DFT results

| crystal | space group | method | remark | ΔH_mix relative to Mg2VO4 (C2/m) and Cd2VO4 (C2/m) [meV per atom] |
|---|---|---|---|---|
| MgCdVO4 (magnesium cadmium vanadium oxide) | Cm | r2SCAN meta-GGA | doubtful: the cell and its end members may not have kept one structure | 11.70 |